Crystal & Case & Functional & Remark & Result \\
\hline
reaction Ru(CO)(NH$_{3}$)(g) → Ru(CO)(g) + NH$_{3}$(g) & - & PBE0-D3(BJ)//ωB97X-D3(BJ) & not checked against measurements & BDE at 0 K 1.22 eV \\
gaseous MnMe(CO)2 & name: dicarbonyl(methyl)manganese & binary-encounter-Bethe (BEB) theory on Hartree-Fock orbitals with an ωB97M-V threshold & not checked against measurements; Hartree-Fock's electronic state may differ from DFT's & peak electron-impact TICS 11.4 Å²; electron kinetic energy at the ionisation cross-section peak (E$_{peak}$) 87 eV \\